Simulation summary

r2SCAN gives Hf2ZrAu4Sn4 (space group I-42m, no. 121) an energy of formation of -0.46 eV/atom.
r2SCAN predicts that FrCaH3 (space group Pm-3m, no. 221) has a distance to the next valence band of 0.00 eV.
r2SCAN gives Ca4Cu3In (space group Pmm2, no. 25) an interband ε2 (0.5 eV) of 84, an interband ε2 (0.75 eV) of 43, an interband ε2 (1 eV) of 25, an interband ε2 (1.25 eV) of 19, an interband ε2 (1.5 eV) of 16 and an interband ε2 (2 eV) of 8.4.
r2SCAN gives Pb2SiS4 (space group P2_1/c, no. 14) a distance to the next valence band of 0.00 eV.